Calculated properties

osmium in P63/mmc, isolated [0001] nanowire with a diameter of 1 nm, made, 24 atoms per repeat
functional: PBEsol on rescaled r2SCAN geometries
remark: functionals differ widely on its moments
g(EF), electronic density of states per atom at the Fermi level: 1.15 states/(eV atom)